- low-density amorphous InGaZnO4 (5.53 g/cm³), O atom (bonded to 2 In and 1 Ga; to 3 In and 1 Ga without the defect; 2.91 Å from the defect) at an O vacancy with one H 2.6 Å away (charge -1; as H on metal; the missing O was bonded to 2 In and 1 Zn; the metals nearest to the vacant site are In at 1.5 Å, In at 1.9 Å, Zn at 3.3 Å, Zn at 3.4 Å and Zn at 3.5 Å): r2SCAN meta-GGA (remark: such values missed their lab check; a learned potential made the glass; the structure isn't a minimum in HSE06; metals trap two of the electrons, and in HSE06 such forms are almost never as stable as charge +1) quadrupole coupling C_Q of ¹⁷O 4.67 MHz, field-gradient asymmetry η 0.58
- the reaction CH3CH2OH* → CH3CHOH* + H* on Ru(0001) precovered with 1.9 (Cp) per nm², 1.59 nm² cell: RPBE//rev-vdW-DF2 (remark: the reactant is unbound in this method, so this means little) activation barrier from the adsorbed reactant 0.89 eV